Computed values

DD-PBE0 on HSE06 geometries predicts that the complex formed by Hf-site Y and O-site F in monoclinic HfO2 (charge +1, spin 1/2, on the O site with 3 Hf at a mean 2.08 Å, about C1 symmetry, nucleus: O with 3 Hf at 2.04 to 2.16 Å, 2.83 Å from the atom with the most spin) has an isotropic part of the ¹⁷O hyperfine tensor of -6.07 MHz, a ¹⁷O dipolar hyperfine coupling T (A∥ = a_iso + 2T) of -7.03 MHz and a Voronoi spin population of the atom of 0.040 electrons.